Simulation summary

Formula, System, Functional, Remark, net Ru deposition per ALD cycle at 200 °C [atoms/nm²]
"thermal ALD of Ru on Ru(0001) from Ru(C6H6)(tmm), then HI, then H2", "doses: 10 Pa for 2 s then 100 Pa for 10 s then 100 Pa for 10 s, with 5 s purges, tmm: trimethylenemethane", a mean-field microkinetic model on optB88-vdW//rev-vdW-DF2 (worse than guessing on published processes), "this model missed its lab check; the model has no sink for the precursor's carbon, so any that stays limits growth; no growth of Ru, with solid C favoured; that may be false, as this functional puts deposition too far uphill", 0.023